1. hexagonal KPo (space group P6<sub>3</sub>/mmc): r2SCAN+rVV10 net magnetization 0.0 Bohr magnetons per atom
2. orthorhombic Na<sub>2</sub>PtS<sub>2</sub> (space group Cmc2<sub>1</sub>): r2SCAN+rVV10 net magnetization 0.0 Bohr magnetons per atom
3. tetragonal KBrO<sub>4</sub> (potassium perbromate) (space group I4<sub>1</sub>/a): DFT-r2SCAN net magnetization 0.0 Bohr magnetons per atom
4. monoclinic NaFe<sub>3</sub>O<sub>5</sub> (space group Cc): DFT-PBE net magnetization 0.0 Bohr magnetons per atom
5. Co8H (space group Cmmm): DFT-r2SCAN net magnetization 1.6 Bohr magnetons per atom
6. monoclinic Mg<sub>5</sub>(BO<sub>3</sub>)<sub>2</sub>I<sub>4</sub> (space group P2): DFT-PBE net magnetization 0.0 Bohr magnetons per atom
7. hexagonal GdNi<sub>2</sub>Al<sub>3</sub> (space group P6/mmm): DFT-r2SCAN net magnetization 0.0 Bohr magnetons per atom
8. Y2Co12Ni5 (space group Cm): DFT-PBEsol net magnetization 1.1 Bohr magnetons per atom
9. rhombohedral CuMn<sub>4</sub>S<sub>8</sub> (space group R-3): DFT-r2SCAN net magnetization 0.7 Bohr magnetons per atom
10. delafossite copper aluminum oxide (space group R-3m): DFT-PBE net magnetization 0.0 Bohr magnetons per atom
11. orthorhombic K<sub>3</sub>AlSb<sub>2</sub> (space group Ibam): DFT-PBE net magnetization 0.0 Bohr magnetons per atom
12. FeNiP (space group I-4m2): DFT-r2SCAN net magnetization 0.0 Bohr magnetons per atom
13. tetragonal Tl<sub>2</sub>HfI<sub>6</sub> (space group P4/mnc): r2SCAN+rVV10 net magnetization 0.0 Bohr magnetons per atom
14. ThCoSi (space group I41md): DFT-r2SCAN net magnetization 0.2 Bohr magnetons per atom
15. monoclinic PbNb<sub>5</sub>Se<sub>8</sub> (space group C2/m): DFT-r2SCAN (remark: the magnetic order is undecided) net magnetization 0.0 Bohr magnetons per atom
16. hexagonal NbO (niobium monoxide) (space group P-62m): DFT-PBE net magnetization 0.0 Bohr magnetons per atom
17. hexagonal K<sub>2</sub>O (potassium oxide) (space group P-62m): DFT-r2SCAN net magnetization 0.0 Bohr magnetons per atom
18. NaNiFeF7 (space group C2/c): r2SCAN+U net magnetization 0.0 Bohr magnetons per atom
19. tetragonal Ca<sub>2</sub>Be<sub>3</sub>O<sub>5</sub> (space group P-42<sub>1</sub>m): DFT-r2SCAN net magnetization 0.0 Bohr magnetons per atom
20. tetragonal NiBe<sub>2</sub>Si (space group I4/mmm): DFT-r2SCAN net magnetization 0.0 Bohr magnetons per atom
21. monoclinic YZrBO<sub>5</sub> (space group C2/c): DFT-PBE net magnetization 0.0 Bohr magnetons per atom
22. orthorhombic BiCrS<sub>3</sub> (space group Pnma): DFT-r2SCAN (remark: the magnetic order is undecided) net magnetization 0.6 Bohr magnetons per atom
23. orthorhombic ordered CsI<sub>0.8</sub>Br<sub>0.2</sub> (space group Amm2): r2SCAN+rVV10 net magnetization 0.0 Bohr magnetons per atom
24. Ti4Fe2SiP2 (space group Amm2): DFT-PBE net magnetization 0.0 Bohr magnetons per atom